{"compound": "MoC", "space_group": "P-6m2", "system": "(0001) surface, WC-type structure, 16.9 Å slab, with a stepped cut in a cell of 5.82 × 5.82 Å at 60°", "method": "r2SCAN", "work function Φ [eV]": 5.36, "observed": "MoC (phase not stated): work function 3.8 eV"}
{"compound": "Ni", "space_group": "Fm-3m, cubic", "system": "(465)-oriented surface, miscut from (111), without reconstruction", "method": "PBEsol", "remark": "not checked against measurements", "work function Φ [eV]": 4.98, "observed": "Ni (Fm-3m): work function 5.04 eV"}
{"compound": "HfC", "space_group": "Fm-3m", "system": "(100) surface, 16.2 Å slab, relaxed in the 1×1 cell, cut between atomic planes 2.32 Å apart, with Hf and C outermost on both sides", "method": "r2SCAN", "work function Φ [eV]": 4.19, "observed": "work function 3.26 eV (single crystal, (100) face, cold field emission tip, from FN slope and energy distribution, field emission FN plot)"}
{"compound": "Co", "space_group": "P6_3/mmc, hexagonal", "system": "(4-1-30)-oriented surface, vicinal, unreconstructed, terrace plane: (10-10), terrace termination: short d12, edge termination: lowest PBEsol energy, min. CN: 7 (Co)", "method": "LDA on rescaled PBEsol geometries", "remark": "not checked against measurements", "work function Φ [eV]": 4.92, "observed": "Co (phase not stated): work function 5 eV (typical literature value)"}